Calculated properties

Crystal & Symmetry & System & Theory & Remark & Surface energy [J/m²] \\
\hline
intermetallic Sr$_{2}$PtAu & #225 & (331) surface plane & r2SCAN+rVV10 & perhaps lowered by a distortion & 0.8 \\
SbAsTe2S & R3m & (0001) surface & r2SCAN+rVV10 & - & 0.2 \\
Mg$_{3}$H$_{4}$O & #156 & (0001) surface plane, same orientation, cut at a different position & r2SCAN & - & 0.0 \\
vanadium(II) oxide & #59 & (111) surface plane & r2SCAN+U & - & 1.9 \\
CaIn4Te3 & I4/mcm & (001) surface & r2SCAN & - & 0.2 \\
YScO$_{2}$(O$_{2}$) & #8 & (201) surface plane & r2SCAN & - & 1.0 \\
intermetallic Ta$_{5}$Nb$_{4}$Ni$_{28}$ & #12 & (10$\bar{1}$) surface plane, NM calculation & r2SCAN & - & 2.9 \\
Y$_{2}$CS & #12 & (001) surface plane & r2SCAN & - & 1.0 \\